DFT results

A Nb-on-Hf substitution complexed with a Lu-on-Hf substitution (NbHf–LuHf) in baddeleyite-type HfO₂ (charge +1, spin 1/2, about C1 symmetry, nucleus: Nb with 7 O at 1.89 to 2.25 Å, part of the defect, 3.7 Å from the atom with the most spin) was studied in PBEsol on HSE06 geometries (remark: transition-metal guests' couplings missed their lab check), where its isotropic hyperfine parameter a(⁹³Nb) equals -3.08 MHz and its dipolar ⁹³Nb hyperfine coupling T (A∥ = A_iso + 2T) equals 0.19 MHz.